Simulation summary

According to DFT-PBEsol, a neutral Rh vacancy (site 2 of 3) in Rh5Ni2 (I4/mmm) (35-atom cell, Rh-rich) has a defect formation energy of 1.9 eV.

According to DFT-HSE06, a neutral cadmium monovacancy (site 4 of 4) in monoclinic Cd₄S₃Se (Pm, No. 6) (32-atom supercell, referenced to the pure elements) (remark: doubtful: it includes the strain energy of another functional's geometry) has a defect formation energy of 5.2 eV.

At the r2SCAN+rVV10 level, neutral iodine on the lead site in orthorhombic cesium lead iodide (Cmcm, No. 63) (30-atom supercell, referenced to the pure elements) (remark: doubtful: it includes the strain energy of another functional's geometry) shows a defect formation energy of 3.0 eV.

At the r2SCAN+D3(BJ)+SOC level, a neutral Al-on-Au antisite in ZrAuAl2 (P4/mmm) (32-atom cell, from the pure elements) shows a defect formation energy of 0.0 eV.

At the MACE-MPA-0 (machine-learned potential) level, a neutral gallium monovacancy (site 5 of 7) in triclinic Ga₇NP₂As₄ (P1, No. 1) (28-atom supercell, referenced to the pure elements) shows a defect formation energy of 2.8 eV.

At the MS0 level, a neutral zirconium monovacancy in cubic AgNi₄Zr (F4̄3m, No. 216) (24-atom supercell, referenced to the pure elements) (remark: doubtful: it includes the strain energy of another functional's geometry) shows a defect formation energy of 5.2 eV.

At the DFT-r2SCAN level, a neutral ruthenium monovacancy in orthorhombic AlPtRuMo₅ (Pmm2, No. 25) (32-atom supercell, referenced to the pure elements) shows a defect formation energy of 2.7 eV.

At the r2SCAN+SOC level, a neutral Hf-on-Cu antisite (12-fold site) in Hf3Cu4Si2 (P-62m) (27-atom cell, from the pure elements) (remark: doubtful: it includes the strain energy of another functional's geometry) shows a defect formation energy of 1.4 eV.

According to DFT-HSE06, a neutral In-on-Ga antisite (site 5 of 5) in In3Ga5P8 (Cm) (48-atom cell, from the pure elements) (remark: doubtful: it includes the strain energy of another functional's geometry) has a defect formation energy of 0.3 eV.

At the DFT (LDA) level, a neutral In interstitial in La10In3Sb3 (P-62m) (32-atom cell, from the pure elements) (remark: doubtful: it includes the strain energy of another functional's geometry) shows a defect formation energy of -1.5 eV.

At the DFT-r2SCAN level, neutral molybdenum on the iridium site (site 1 of 2) in orthorhombic PtIrRuMo₃ (Amm2, No. 38) (36-atom supercell, referenced to the pure elements) shows a defect formation energy of 0.8 eV.

According to DFT-r2SCAN, a neutral fluorine monovacancy in tetragonal CuAgK₂F₆ (I4/mmm, No. 139) (30-atom supercell, referenced to the pure elements) has a defect formation energy of 2.7 eV.

According to DFT-r2SCAN, a neutral Zn interstitial in HgZnTe2 (P1) (24-atom cell, from the pure elements) has a defect formation energy of 0.6 eV.

At the DFT-HSE06 level, a neutral manganese monovacancy (7-fold site) in rhombohedral manganese selenide (R3̄m, No. 166) (supercell of 24 atoms, under selenium-rich conditions) (remark: not the ground state; doubtful: it includes the strain energy of another functional's geometry) shows a defect formation energy of -0.5 eV.

At the DFT-HSE06 level, a neutral cesium monovacancy in tetragonal IrCs₂ClBr₅ (I4mm, No. 107) (36-atom supercell, referenced to the pure elements) (remark: doubtful: it includes the strain energy of another functional's geometry) shows a defect formation energy of 5.3 eV.

According to PET-MAD-S 1.6 (machine-learned potential), a neutral indium monovacancy in orthorhombic InAg₂Sr₅ (Fmmm, No. 69) (32-atom supercell, referenced to the pure elements) has a defect formation energy of 1.8 eV.

According to DFT-r2SCAN, the neutral scandium self-interstitial in orthorhombic Sc₄Sb₃Se (Cmmm, No. 65) (32-atom supercell, referenced to the pure elements) has a defect formation energy of 2.9 eV.

At the DFT-PBEsol level, a neutral Hf vacancy in rock-salt HfC (Fm-3m) (54-atom cell, C-rich) (remark: doubtful: the cell's symmetry or starting geometry may have kept it from a lower structure) shows a defect formation energy of 7.8 eV.

At the DFT-HSE06 level, a neutral La-on-Y antisite in La5Y3Sb8 (R-3m) (32-atom cell, from the pure elements) (remark: doubtful: it includes the strain energy of another functional's geometry) shows a defect formation energy of -0.3 eV.

According to DFT-PBEsol, a neutral Ti vacancy (4-fold site) in Ti5Ni4P4 (P-1) (26-atom cell, from the pure elements) (remark: doubtful: it relaxed to a cell whose proportions differ from the given one's by over 8%) has a defect formation energy of 3.4 eV.

At the DFT-r2SCAN level, a neutral nickel monovacancy in cubic AlNiCoNb (F4̄3m, No. 216) (32-atom supercell, referenced to the pure elements) (remark: doubtful) shows a defect formation energy of 0.9 eV.

According to DFT-PBEsol, a neutral Sn-on-Ag antisite (site 4 of 6) in Ag15InSn4 (P4/mmm) (40-atom cell, from the pure elements) (remark: doubtful) has a defect formation energy of 0.6 eV.

At the DFT-r2SCAN level, a neutral carbon monovacancy (site 2 of 3) in orthorhombic Si₆C₅Ge (C222, No. 21) (72-atom supercell, referenced to the pure elements) shows a defect formation energy of 2.8 eV.

According to BEEF-vdW, a neutral lanthanum monovacancy (next to 10 Pt and 8 Zn) in orthorhombic Zn₅Pt₅La₂ (Pmmm, No. 47) (24-atom supercell, referenced to the pure elements) (remark: doubtful: it includes the strain energy of another functional's geometry) has a defect formation energy of 4.2 eV.